Calculated properties

OH/H-terminated Si(100)-(2×1) (one of each per dimer, all OH on the same side of the dimer row), band of the O-H stretch of OH bonded to Si (3 modes per cell) at the reacting site before the step O-H* + HfCl4 → O-HfCl3* + HCl, 1.2 nm² cell
functional: r²SCAN+rVV10
intensity-weighted harmonic frequency ΣI_iω_i/ΣI_i: 3783 cm⁻¹
Morse-estimated fundamental ν$_{01}$: 3594 cm⁻¹
harmonic frequency with H replaced by D: 2754 cm⁻¹

α-quartz silicon dioxide, H interstitial defect paired with the O self-interstitial, charge +1, C1 symmetry, local vibrational mode: the 3rd highest of 3, mainly a stretch of O-O, in a phonon gap
functional: RPBE at r²SCAN's lattice
remark: its lab check passed, but had no case like this; may lie within the host's longitudinal optical band
harmonic wavenumber: 868 cm⁻¹